r2SCAN+rVV10 predicts that the reaction OH* + ethanedithiol → C2H5S2* + H2O (ethanedithiol = 1,2-ethanedithiol) on model SiOCH: methylated a-SiO2, 2.8 Si-CH3 nm⁻², 1.4 OH nm⁻² (1.45 nm² cell) (remark: this method missed its lab check on barriers; a lower path may exist; one patch of a glass that a learned potential made; the slab may have a lower form) has an activation barrier (from the adsorbed state) of 1.75 eV and a transition-state energy (relative to the separated reactants) of 0.95 eV.
rev-vdW-DF2//r2SCAN+rVV10 predicts that the reaction SiH2I2(g) → SiH2I* + I* (dissociative adsorption) at the two atoms of one dimer (bare Si and bare Si) on Si(001)-(2×1):Cl surface, apart from the reacting sites (2.36 nm² cell) (remark: r2SCAN+rVV10 missed its lab check on barriers) has an activation barrier (from the adsorbed state) of 0.08 eV, a transition-state energy (relative to the separated reactants) of -0.86 eV and a reverse barrier of 1.44 eV.